Computed values

At the LDA on rescaled PBEsol geometries level, an open step edge running parallel to [11-2] on N-terminated (111) terraces of cubic titanium nitride (space group #225) (not reconstructed, height of one monolayer) (remark: the same calculation in r2SCAN+rVV10 missed its lab check; may include a rearrangement that the flat terrace's cell can't make; the unreconstructed terrace may be unstable against steps) shows an isolated-step energy per unit length (extrapolated from terrace widths of 4.5 to 13.4 Å) of -400.4 meV/Å.